Within PBEsol, rhombohedral ordered LiTa<sub>0.5</sub>Nb<sub>0.5</sub>O<sub>3</sub> (space group R3, #146) is found to have a computed band gap E<sub>g</sub> of 3.45 eV.

hexagonal WTaAs<sub>2</sub>Cl<sub>2</sub> (space group P-6m2, #187) (pressurized to 2 GPa) was studied in PBE+D3(BJ), where its computed band gap E<sub>g</sub> equals 0.00 eV.